Simulation summary

At the PBEsol on HSE06 geometries level, the V_O–Ca_Zr pair in monoclinic ZrO2 (charge +1, spin 1/2, on the O site with 3 Zr at a mean 2.09 Å, about C1 symmetry, nucleus: Zr with 7 O at 2.05 to 2.25 Å, 2.25 Å from the atom with the most spin) (remark: this charge is never the stable one; the isotropic part is numerically unsure by about 3 MHz; the isotropic part lacks core polarization) shows a ⁹¹Zr isotropic hyperfine coupling constant of 8.12 MHz.